Sr₄MgZnN₄ in Cmmm by r²SCAN => mean separation ⟨d⟩ between magnesium and its 2 closest neighbors 1.943 Å